Calculated properties

The nearest metal to an H on metal at interstitial H (charge -1) in InGaZnO4 in the amorphous state was studied in LAK ΔSCF on r2SCAN geometries (remark: not checked against measurements; a learned potential made the glass; some sites aren't minima in HSE06; some sites include a lasting rearrangement of the glass; most sites probably have a lower form), where its intersite spread in the chemical shift of the Ga 2p photoelectron binding energy (1σ, restricted to the 17 sites where that atom is Ga) equals 0.25 eV.